Simulation summary

At the r2SCAN meta-GGA level, Cs2SnO3 (Cmcm) shows a volumetric mass density of 5.60 g/cc, a formation energy with respect to competing phases of -51 meV/atom and an energy of cohesion of 3.94 eV/atom.
According to r2SCAN+U, WMoO6 (Pc, No. 7) has a volumetric mass density of 5.79 g/cc and a formation energy with respect to competing phases of 20 meV/atom.
Experiment gives Cu2Te (hexagonal, P6/mmm) a density of 7.27 g/cm³. Experiment gives Cu2Te (phase not stated) a cohesive energy of 3.18 eV per atom (heats of formation). According to r2SCAN meta-GGA, Cu2Te (Pmmn) has a volumetric mass density of 7.41 g/cc, a formation energy with respect to competing phases of 89 meV/atom, an energy of cohesion of 3.34 eV/atom and a Fermi-level density of states of 0.00 per eV per atom.
At the r2SCAN+D4 level, TaOBr2 (C2/m, No. 12) shows a volumetric mass density of 6.42 g/cc.
At the r2SCAN+U level, Na6Cu3MnTi2O12 (C2/m, No. 12) shows a volumetric mass density of 4.43 g/cc.
According to r2SCAN+rVV10, La2In2BiSb3 (Pm) has a volumetric mass density of 7.52 g/cc, a formation energy with respect to competing phases of 12 meV/atom, an energy of cohesion of 3.90 eV/atom and a Fermi-level density of states of 0.24 per eV per atom.
At the r2SCAN+rVV10 level, RbK2Na9Bi4 (P4/mmm, No. 123) shows a volumetric mass density of 4.26 g/cc, a formation energy with respect to competing phases of 7 meV/atom and an energy of cohesion of 1.95 eV/atom.
At the r2SCAN meta-GGA level, Al5Nb3O12 (P63/m, No. 176) shows a volumetric mass density of 5.07 g/cc, a formation energy with respect to competing phases of 81 meV/atom and an energy of cohesion of 6.52 eV/atom.
According to r2SCAN meta-GGA, Cu2GaBS4 (Pna21, No. 33) has a volumetric mass density of 4.29 g/cc, a formation energy with respect to competing phases of 9 meV/atom and an energy of cohesion of 4.15 eV/atom.
Measurements on SrAg2Si2 (I4/mmm) find a density of 5.94 g/cm³ (ThCr2Si2 type, X-ray density, X-ray diffraction). According to r2SCAN meta-GGA, SrAg2Si2 (I4/mmm) has a volumetric mass density of 5.91 g/cc, a formation energy with respect to competing phases of 9 meV/atom, an energy of cohesion of 3.68 eV/atom and a Fermi-level density of states of 0.28 per eV per atom.
At the r2SCAN+U level, Ca3Mo2O7 (Cc, No. 9) shows a volumetric mass density of 4.62 g/cc and a formation energy with respect to competing phases of 10 meV/atom.
At the DFT (PBEsol) level, Ni3As (I4/mmm, No. 139) shows a volumetric mass density of 9.38 g/cc, a formation energy with respect to competing phases of 45 meV/atom and a Fermi-level density of states of 0.38 per eV per atom.
At the r2SCAN meta-GGA level, NaSrBi (P-62m) shows a volumetric mass density of 5.27 g/cc, a formation energy with respect to competing phases of -71 meV/atom and an energy of cohesion of 2.64 eV/atom.
At the r2SCAN meta-GGA level, LiNi2Si (Fm-3m, No. 225) shows a volumetric mass density of 6.14 g/cc, a formation energy with respect to competing phases of -47 meV/atom, an energy of cohesion of 4.36 eV/atom and a Fermi-level density of states of 0.54 per eV per atom.
At the r2SCAN meta-GGA level, Tl2ZnSiTe4 (I-42m, No. 121) shows a volumetric mass density of 6.70 g/cc, a formation energy with respect to competing phases of 0 meV/atom and an energy of cohesion of 2.78 eV/atom.
According to r2SCAN meta-GGA, La3Cu9Zn2 (Immm, No. 71) has a volumetric mass density of 7.72 g/cc, a formation energy with respect to competing phases of 33 meV/atom, an energy of cohesion of 3.73 eV/atom and a Fermi-level density of states of 0.45 per eV per atom.
At the r2SCAN meta-GGA level, Pd2Te (Pnma, No. 62) shows a volumetric mass density of 9.89 g/cc, a formation energy with respect to competing phases of 30 meV/atom, an energy of cohesion of 3.80 eV/atom and a Fermi-level density of states of 0.49 per eV per atom.
According to r2SCAN+U, MgCo2O4 (Fd-3m) has a volumetric mass density of 5.18 g/cc and a formation energy with respect to competing phases of -17 meV/atom.
At the r2SCAN meta-GGA level, CoAl5(BO3)6 (P-3) shows a volumetric mass density of 3.83 g/cc, a formation energy with respect to competing phases of 13 meV/atom and an energy of cohesion of 6.48 eV/atom.
According to r2SCAN meta-GGA, Ti6Be2C7 (R-3m, No. 166) has a volumetric mass density of 4.55 g/cc, a formation energy with respect to competing phases of 3 meV/atom, an energy of cohesion of 6.76 eV/atom and a Fermi-level density of states of 0.11 per eV per atom.
At the r2SCAN+rVV10 level, Rb3KTe4 (Pbam, No. 55) shows a volumetric mass density of 4.40 g/cc, a formation energy with respect to competing phases of 27 meV/atom and an energy of cohesion of 2.68 eV/atom.
At the r2SCAN+rVV10 level, Cu2HfTe3 (C2/m, No. 12) shows a volumetric mass density of 7.78 g/cc, a formation energy with respect to competing phases of -24 meV/atom and an energy of cohesion of 4.29 eV/atom.
At the r2SCAN meta-GGA level, Rb2TiIr2WO12 (Cm, No. 8) shows a volumetric mass density of 6.15 g/cc, a formation energy with respect to competing phases of 43 meV/atom and an energy of cohesion of 5.22 eV/atom.
As measured, BeTe (F-43m) has a cohesive energy of 661 kJ/mol (heats of formation). As measured, BeTe (zincblende, F-43m) has a density of 5.09 g/cm³ (calculated (X-ray) density). According to r2SCAN meta-GGA, BeTe (P63mc, No. 186) has a volumetric mass density of 5.01 g/cc, a formation energy with respect to competing phases of -463 meV/atom and an energy of cohesion of 3.50 eV/atom.
According to r2SCAN+U, Nb3VO5 (P21/m, No. 11) has a volumetric mass density of 6.88 g/cc, a formation energy with respect to competing phases of 231 meV/atom and a Fermi-level density of states of 0.17 per eV per atom.
At the r2SCAN meta-GGA level, Pb2ZrTiO6 (P4mm, No. 99) shows a volumetric mass density of 7.82 g/cc, a formation energy with respect to competing phases of 21 meV/atom and an energy of cohesion of 5.93 eV/atom.
At the r2SCAN meta-GGA level, Zr6NbN8 (P63/mmc, No. 194) shows a volumetric mass density of 6.70 g/cc, a formation energy with respect to competing phases of 56 meV/atom, an energy of cohesion of 7.00 eV/atom and a Fermi-level density of states of 0.33 per eV per atom.
At the r2SCAN meta-GGA level, Tl3GeO6 (Cmc21, No. 36) shows a volumetric mass density of 9.12 g/cc, a formation energy with respect to competing phases of 73 meV/atom, an energy of cohesion of 3.75 eV/atom and a Fermi-level density of states of 0.12 per eV per atom.
According to r2SCAN meta-GGA, BeZnGe2As4 (I-42m) has a volumetric mass density of 5.12 g/cc, a formation energy with respect to competing phases of 15 meV/atom and an energy of cohesion of 3.29 eV/atom.
At the r2SCAN meta-GGA level, Cs2AuCl (Fm-3m, No. 225) shows a volumetric mass density of 5.47 g/cc and a formation energy with respect to competing phases of 27 meV/atom.
At the r2SCAN meta-GGA level, Ti2NbH7 (P-3m1, No. 164) shows a volumetric mass density of 4.84 g/cc, a formation energy with respect to competing phases of 69 meV/atom, an energy of cohesion of 3.55 eV/atom and a Fermi-level density of states of 0.32 per eV per atom.
According to r2SCAN meta-GGA, Ca4InO5 (I4/m) has a volumetric mass density of 4.20 g/cc, a formation energy with respect to competing phases of 124 meV/atom, an energy of cohesion of 5.26 eV/atom and a Fermi-level density of states of 0.09 per eV per atom.